DFT results

According to DFT-r2SCAN, K$_{4}$Bi$_{3}$SbO$_{12}$ in R$\bar{3}$ has a formation enthalpy of -1.41 eV/atom. According to r²SCAN+rVV10, LaGd$_{3}$ in P6$_{3}$/mmc has a highest magnetic moment on any atom of 7.61 μ_B, a μ_0M_s of 2.07 T, an absolute DOS spin polarization at E$_{F}$ of 21 % and a lowest energy among non-FM spin configurations, referenced to FM of 9 meV per magnetic atom.